Calculated properties

Mg1 S1 (1 1 0) (F-43m), Mg1 S1 termination above Mg1 S1, from the bulk band edges; hybrid DFT (HSE06); electron affinity 2.69 eV
Ba2Sb2O2Se3 (C2/m), (31-1) surface, ending in O over Se, from the bulk band edges; hybrid DFT (HSE06); electron affinity 2.68 eV
3C-SiC (F-43m), (100) surface, ending in Si over C, from the bulk band edges; hybrid DFT (HSE06); electron affinity 4.58 eV [experiment: SiC (3C, F-43m): electron affinity = 4 eV]
podlesnoite (BaCa2(CO3)2F2), (1 0 0)-oriented surface, CaO termination above 2 O, from the bulk band edges; hybrid DFT (HSE06); electron affinity -0.37 eV